{"formula": "Ti6Co7", "sg": "R-3m, rhombohedral", "case": "(10-11) surface, d_slab = 12.1 Å", "xc": "DFT-PBEsol", "density of states within about 0.2 eV of the Fermi level [states/eV per atom]": 1.394, "spin polarisation near the Fermi level [%]": -5.75}